DFT results

Crystal; Symmetry; System; Functional; Remark; Result; experimental value
FeNbAs2Cl2; P-6m2; spins alternating (10-10) planes; PBE+D3(BJ); -; "calculated density 5.660 g/cm^3; average nearest-neighbor distance 2.466 Å"; -
rock-salt ZnO; Fm-3m; -; DFT-PBE; -; calculated direct gap Eg,dir 1.917 eV; ZnO (P63mc): band gap = 3.37 eV (300 K)
Fe3RhN; Pm-3m; -0.8% biaxial strain in the (111) plane; DFT (r2SCAN); doubtful; atomic volume 11.4 Å^3/atom; -
SiSn; I-4m2; at 2 GPa; DFT-PBEsol; -; "electronic density of states near the Fermi level (within about 0.2 eV) 0.388 states/eV per atom; mean carrier speed at the Fermi energy 12.78 10⁵ m/s"; -
InCu7O4; C2/m; -2% biaxial strain in the (001) plane; MACE-MPA-0 (machine-learned potential); without LO-TO splitting; highest phonon wavenumber at q = 0 (without LO–TO splitting) 636 1/cm; -
BaNiWSnO6; F-43m; -; DFT-PBEsol; -; atomic volume 12.5 Å^3/atom; -
indium oxychloride (InOCl); Fddd; -; DFT-PBE; -; formation energy per atom -1.08 eV/atom; -
BiAlO3; R3m; -2.4% biaxial strain in the (0001) plane; DFT (r2SCAN); -; atomic volume 10.7 Å^3/atom; -